First-principles data

bare molybdenum(110), reaction MoOF4 → MoF4* + O* at a full inhibitor layer of acetylacetone (enol) (bound by Hacac → C5H7O2* + ½ H2; 3.3 per nm²), lateral cell area 1.54 nm², under 10 Pa of gas | transition-state theory on rev-vdW-DF2//r2SCAN+rVV10 (remark: not checked against measurements; each molecule is taken to wait as the bound ion; from a constrained structure, not a true saddle; the adsorbed precursor is ionized, so this holds only at about one per cell; with estimated vibrations) | decadic logarithm of the rate coefficient in s⁻¹ for reaction out of the adsorbed state at 400 °C: 0.2
amorphous Si3N4 surface with 4.3 NH2 nm⁻² and 4.3 NH nm⁻², reaction [C4H10N]H* + Ru(EtCp)2 → [C4H10N]Ru(EtCp)* + EtCpH (Ru(EtCp)2 = bis(ethylcyclopentadienyl)ruthenium) at a full inhibitor layer of butylamine (bound by BuNH2 → C4H11N*; 1.7 per nm²), less one molecule per cell,, lateral cell area 1.16 nm², under 10 Pa of gas | transition-state theory on HSE06-D3(BJ)//r2SCAN+rVV10 (remark: not checked against measurements; from a constrained structure, not a true saddle; its edge-sharing tetrahedra may be unusually reactive; one patch of a glass that a learned potential made; the slab has a lower form; with estimated vibrations) | decadic logarithm of the rate coefficient in s⁻¹ for reaction out of the adsorbed state at 250 °C: -34.6
hydroxylated m-ZrO2(-111) with 4.5 bridging OH/nm², reaction [C2H3O2]* + MoO2Cl2 → Cl* + [C2H3O2]MoO2Cl* at a full inhibitor layer of acetic acid (bound by AcOH + OH* → C2H3O2* + H2O; 4.5 per nm²), less one molecule per cell,, lateral cell area 1.33 nm², under 10 Pa of gas | transition-state theory on rev-vdW-DF2//r2SCAN+rVV10 (remark: not checked against measurements; from a constrained structure, not a true saddle; the constraint may raise the top; with estimated vibrations) | decadic logarithm of the rate coefficient in s⁻¹ for reaction out of the adsorbed state at 400 °C: 0.6
amorphous SiO2 surface bearing 4.1 OH groups per nm², reaction WF6 → WF5* + F* (opening one of the surface's Si-O bonds), lateral cell area 1.45 nm², under 10 Pa of gas | transition-state theory on rev-vdW-DF2//r2SCAN+rVV10 (remark: this method missed its lab check on sticking probabilities; one patch of a glass that a learned potential made; the slab has a lower form; with estimated vibrations) | decadic logarithm of the rate coefficient in s⁻¹ for reaction out of the adsorbed state at 250 °C: 2.0